compound  symmetry  system  theory  min. Co-Co distance at max. stress (neighbors defined at zero strain) [Å]  d_max(Co–Co) at peak stress over the neighbour pairs of the undeformed lattice [Å]
Co  P63/mmc  in shear on (10-10) along [-12-10], other stresses relaxed  DFT (PBEsol)  2.38  2.63